First-principles data

Within r2SCAN+rVV10, tetragonal Bi$_2$KOS$_2$Cl (P4/nmm) is found to have a formation enthalpy of -1.17 eV per atom.